| Compound | System | Method | Remark | Result |
|---|---|---|---|---|
| a free-standing (110) film of 6 cation layers cut from tetragonal (P42/nmc) ZrO2 | indexed on a 3.6 × 3.6 × 5.2 Å cell, with 1 × (O added as a peroxide) on each face per 26 Å² cell | LDA on r2SCAN+rVV10 geometries | not checked against measurements; it may have no barrier to the lower form; only metastable | surface energy (mean of both faces, relative to the crystal and free O2 at 0 K) 1.79 J/m2; energy relative to the bulk monoclinic (P21/c) phase and free O2 at 0 K 547.6 meV per cation; energy change from the bare film (per O added as a peroxide, taking up O2, negative if favorable) -0.596 eV; magnitude of the difference between its faces' vacuum levels 0.00 eV |
| polar dissociation of an isolated C3F6 molecule to C2F3⁻ and CF3⁺ by electron impact | parent molecule: hexafluoropropene | ωB97M-V//ωB97X-D3(BJ) | not checked against measurements | thermochemical threshold energy at 0 K 11.27 eV |